Simulation summary

According to PET-OMat-S (machine-learned potential), CdMgS2 [#8] has a formation energy of -1.03 eV/atom.

According to r2SCAN+SOC, EuHg3 [#194] (remark: not the ground state) has a density of states within about 0.2 eV of the Fermi level of 0.954 states/eV per atom, a largest spin moment on one atom of 6.504 μB and a largest orbital moment on one atom, in size of 0.272 μB.

At the r2SCAN+SOC level, a Zn substitutional on Au (Zn_Au) (site 2 of 4) in AgAu4Cu2Sn5 [#156] (1 in every 12 substituted) shows a density of states within about 0.4 eV of the Fermi level of 0.371 states/eV per atom.

At the HSE06 level, the (010) surface of Pd2In [Pnma] (10.4 Å film) (remark: doubtful: it includes the strain energy of another functional's geometry) shows a surface energy of 1.26 J/m2.

According to SevenNet-l3i5 (machine-learned potential), a neutral Sc-on-Ag antisite in Sc2Pd2Ag [P4/mbm] (30-atom cell, from the pure elements) has a formation energy of -0.38 eV.

At the WC level, CoGaRuZr [#216] shows a density of states within about 0.4 eV of the Fermi level of 0.298 states/eV per atom.

According to MGGAC, a Cu substitutional on Si (Cu_Si) in CdI2-type silicon disulfide (1 in every 9 substituted) (remark: doubtful) has a net spin moment of the cell of 1 μB.

At the Stillinger-Weber (force field) level, Cd2Zn3S4Se [I-4m2] shows a volume of 22.4 Å³/atom.

As measured, Mg2Si (Fm-3m) has a refractive index of 3.65. At the HSE06 level, Mg2Si [Fm-3m] shows an onset of strong absorption (10 per μm) of 2.544 eV, a reflectance at 589 nm of 41.52 %, a refractive index at 589 nm of 4.624, an extinction coefficient at 589 nm of 0.011 and an extinction coefficient at 193 nm of 2.350.

At the r2SCAN level, the (311) face of Cu3Au-type Ir3V (slab thickness = 5.7 Å) shows a work function of 4.75 eV.

According to PBEsol, the (010) face of ClH2O2Tb [#11] (slab thickness = 3.6 Å) (remark: not the ground state; doubtful: the cells may differ in a second way, such as a distortion that only some of them made, so their differences needn't come from the stated change) has an ionization energy of 4.32 eV.

According to optPBE-vdW, a neutral Ba vacancy in Ba2IrCuO6 [I4/m] (30-atom cell, from the pure elements) (remark: not the ground state; doubtful: it includes the strain energy of another functional's geometry) has a formation energy of 7.01 eV.

According to r2SCAN, the (001) surface of Nb3Al2C [P4132] (8.8 Å film) has a work function of 3.92 eV.

At the LDA level, Ca2O6PdPt [#149] shows an energy of mixing from CaPdO3 and CaPtO3 in the P6322 structure of -3.766 meV/atom.

At the r2SCAN+rVV10 level, a neutral Ni vacancy (next to 3 Sc and 6 Sn) in ScNiSn [P-62m] (27-atom cell) shows a density of states within about 0.4 eV of the Fermi level of 0.425 states/eV per atom.

According to LDA, AuNiTe4 [#10] has a density of states within about 0.4 eV of the Fermi level of 0.528 states/eV per atom.